{"compound": "okayamalite (Ca2SiB2O7)", "system": "substitutional Al impurity at the Si site (AlSi)", "method": "r2SCAN with HSE06 band edges", "remark": "further charges may be stable", "unpaired electrons (charge 0)": 1, "unpaired electrons (charge -1)": 0.00}
{"compound": "Ba2ScGaO5", "space_group": "Imma, #74", "system": "(011) surface, top layer half a layer of Sc, then O, from the bulk band edges", "method": "HSE06", "ionization energy [eV]": 4.31}
{"compound": "Bi2S6O21", "space_group": "P-1, #2", "system": "substitutional F impurity at the O site (FO), Wyck. 2i, x/a = 0.26, y/b = 0.72, z/c = 0.44", "method": "r2SCAN with HSE06 band edges", "transition level above valence band (0/-1) [eV]": 3.33, "transition level below conduction band (0/-1) [eV]": 2.62}
{"compound": "YScO3", "space_group": "P6_3cm, #185", "system": "neutral vacant Sc site (VSc), at the Sc-rich extreme", "method": "r²SCAN", "unrelaxed formation energy [eV]": 14.56, "change of net moment [μB]": 1}
{"compound": "D03 Fe3Al", "system": "(111) surface, top layer half a layer of Fe, then Fe and Al", "method": "r²SCAN", "moment within spheres of topmost atoms (Fe) [μB]": 2.86}
{"compound": "MnSnI4", "space_group": "C2/m, #12", "method": "r2SCAN+U+rVV10", "formation energy [eV/atom]": -0.67}
{"compound": "GdI2Br", "space_group": "C2/m, #12", "method": "r2SCAN+rVV10", "layer electron affinity [eV]": 4.18, "layer thickness between outermost nuclei [Å]": 3.58, "layer spacing in the crystal [Å]": 6.91, "shortest contact between layers [Å]": 4.17}
{"compound": "HfZrO4", "space_group": "Pc", "system": "Al on Zr's site next to interstitial H, an ordered alloy", "method": "r²SCAN", "transition level above valence band (+1/0) [eV]": -0.07, "transition level above valence band (0/-2) [eV]": 3.59}
{"compound": "CaIr2O6", "space_group": "P-31m, #162", "system": "paired Ca-on-Ir and Ir-on-Ca antisites, charge: 0", "method": "r²SCAN", "energy to exchange two nearby atoms [eV]": 3.93}
{"compound": "Bi2Se3", "space_group": "C2/m, #12", "system": "(100) surface, top layer Se, then Bi and Se, from the bulk band edges", "method": "r2SCAN+rVV10", "ionization energy [eV]": 5.57}
{"compound": "Te2SO7", "space_group": "Pmn2_1, #31", "system": "neutral vacant S site (VS), at the S-rich extreme", "method": "r2SCAN+rVV10", "unrelaxed formation energy [eV]": 14.37, "change of net moment [μB]": 2}
{"compound": "wolframite-type ScTaO4", "space_group": "P2/c, #13", "system": "vacant O site (VO), on the 4g position, fractional coordinates 0.28, 0.39, 0.06", "method": "r2SCAN with HSE06 band edges", "remark": "further charges may be stable", "unpaired electrons (charge +2)": 0.00, "unpaired electrons (charge +1)": 1, "unpaired electrons (charge 0)": 0.00, "unpaired electrons (charge -1)": 1}
{"compound": "AgZnVO4", "space_group": "I-4, #82", "system": "vacant Ag site (Va_Ag)", "method": "r2SCAN with HSE06 band edges", "remark": "further charges may be stable", "zero phonon line (electron capture at charge 0) [eV]": 2.53, "relaxation energy (electron capture at charge 0) [eV]": 0.92, "mean phonon energy (electron capture at charge 0) [meV]": 50, "classical barrier to nonradiative capture (electron capture at charge 0) [eV]": 0.70, "emission peak if radiative (electron capture at charge 0) [eV]": 1.61, "emission width at 300 K (electron capture at charge 0) [eV]": 0.58}
{"compound": "c-In2O3", "system": "substitutional Cl impurity at the O site (ClO)", "method": "r2SCAN with HSE06 band edges", "transition level below conduction band (+1/0) [eV]": 0.03}
{"compound": "Ca5TeSe4", "space_group": "I4/m", "system": "(001) surface, ending in Ca5TeSe4 over Ca5TeSe4", "method": "r2SCAN+rVV10", "surface energy [J/m2]": 0.51}
{"compound": "novgorodovaite (Ca2(C2O4)Cl2·2H2O)", "system": "vacant C site (VC)", "method": "r2SCAN with HSE06 band edges", "remark": "further charges may be stable", "transition level above valence band (+1/0) [eV]": 1.43, "transition level below conduction band (+1/0) [eV]": 3.83}